First-principles data

Crystal	Space group	Method	Remark	Result
Pnma MgB4(100) on P63/mmc WSe2(0001)	-	r2SCAN+rVV10	-	work of separation 0.436 J/m²; shortest distance across 2.96 Å
orthorhombic SiS2(010)/tetragonal KAlF4(001) stack	-	r2SCAN+rVV10	-	work of separation 0.115 J/m²; shortest distance across 3.28 Å; interface dipole 0.239 eV
rhombohedral GaGeTe(0001) with a rhombohedral LaAlO3(10-11) overlayer, fit 2	-	r2SCAN+rVV10 with HSE06 band edges	-	valence offset (film less substrate) -2.40 eV; conduction offset (film less substrate) 2.04 eV
tetragonal FeF2(110) with a tetragonal MnF2(110) overlayer	-	r2SCAN+rVV10 with HSE06 band edges	-	valence offset (film less substrate) -1.79 eV; conduction offset (film less substrate) -0.680 eV
tetragonal InGaP2(100) [zincblende (110)]/tetragonal SnO2(110) stack, fit 3	-	r2SCAN+rVV10	-	work of separation 1.44 J/m²; shortest distance across 1.66 Å; interface dipole -0.828 eV
orthorhombic ScGe2(010)/rhombohedral MgCN2(01-12) stack	-	r2SCAN+rVV10	this method failed a lab check: work of separation	work of separation 0.696 J/m²
P63/mmc TaS2(0001) on Fm-3m LiF(100)	-	r2SCAN+rVV10	-	shortest distance across 2.94 Å; interface dipole -0.178 eV
Ga2(HPO3)3	P6_3/m, No. 176	r2SCAN	-	shear modulus 23 GPa; Young's modulus 56 GPa
cubic Cs2SnCl6(100) with a triclinic HfZrO4(001) [baddeleyite (001)] overlayer	-	r2SCAN+rVV10 with HSE06 band edges	-	valence offset (film less substrate) 0.0497 eV; conduction offset (film less substrate) 1.50 eV
P4/mmm NbIr(110) on Pnma Bi2S3(100)	-	r2SCAN+rVV10 with HSE06 band edges	this method failed a lab check: a barrier's change between two metals on one substrate	electron barrier 0.0533 eV; hole barrier 1.57 eV
cubic HoS(100)/cubic MgO(100) stack	-	r2SCAN+rVV10	-	shortest distance across 2.51 Å; interface dipole 1.07 eV
TaN(10-10) (P-62m)/rhombohedral Sr3V2O8(01-15) stack	-	r2SCAN+rVV10	-	shortest distance across 1.98 Å
orthorhombic Ag5SbS4(010)/hexagonal BaAgP(0001) stack, fit 2	-	r2SCAN+rVV10	-	work of separation 0.704 J/m²; shortest distance across 3.12 Å; interface dipole 3.03 eV
trigonal BaMg2As2(0001)/trigonal MgAl2C2(0001) stack	-	r2SCAN+rVV10	-	work of separation 0.828 J/m²; shortest distance across 2.40 Å; interface dipole -0.197 eV
cubic Nb3Al2C(100)/cubic NaI(100) stack	-	r2SCAN+rVV10	this method failed a lab check: work of separation	work of separation 0.642 J/m²
P4/nmm SnO(001) on Fm-3m GeTe(100)	-	r2SCAN+rVV10	-	work of separation 0.301 J/m²; shortest distance across 3.66 Å; interface dipole -0.116 eV